{"formula": "magnesium germanium nitride (11-20) surface", "sg": "P3m1", "case": "8.0 Å film", "xc": "HSE06@PBE", "EA [eV]": 3.76}